Simulation summary

Crystal  Case  Theory  Remark  Magnitude of the defect energy difference between the two domains [eV]
Y in place of Hf paired with a vacancy of O at the 180° domain wall on (100) in polar orthorhombic (Pca21) Hf0.5Zr0.5O2  with the tetragonal pattern kept and the polar layers in register, cations ordered in planes that alternate along c, charge +1, defect at (0, 0, 0) and (0.25, -0.25, 0.25) of the non-polar parent's cell, 3-fold O site, one defect per 51 Å² of wall  PBEsol on r2SCAN+rVV10 geometries  not checked against measurements; the defect changes its form as the wall passes; uncorrected for its images' field, which can attract the wall  0.131
La substituting for Hf at the 180° domain wall on (010) in ferroelectric orthorhombic (Pca2_1) HfO2  with the tetragonal pattern kept and the polar layers in register, at -1% biaxial strain across the polar axis, charge -1, defect at (0, 0, 0) of the non-polar parent's cell, one defect per 53 Å² of wall  r2SCAN on r2SCAN+rVV10 geometries  not checked against measurements; uncorrected for its images' field, which can attract the wall  0.000
substitutional Y on the Hf site with a paired O vacancy at the 180° domain boundary on the (010) plane in polar Pca2₁ HfO2  with the tetragonal pattern reversed and the polar layers in register, which is locally Pbca, charge +1, defect at (0, 0, 0) and (0.25, -0.25, -0.25) of the non-polar parent's cell, 3-fold O site, one defect per 53 Å² of wall  r2SCAN+rVV10  not checked against measurements; the defect partly reverses its neighbours; the defect changes its form as the wall passes; uncorrected for its images' field, which can attract the wall  0.108
Al in place of Hf at the head-to-tail 90° domain wall on (011) in polar orthorhombic (Pca21) HfO2  a twin that exchanges b and c, by the operation (a,c,b), charge -1, defect at (0.5, 0.5, 0) of the non-polar parent's cell, one defect per 74 Å² of wall  HSE06 on r2SCAN+rVV10 geometries  not checked against measurements; the two domains differ here, though by symmetry they shouldn't; the periodic cell distorts the wall's potential step; uncorrected for its images' field, which can attract the wall  0.042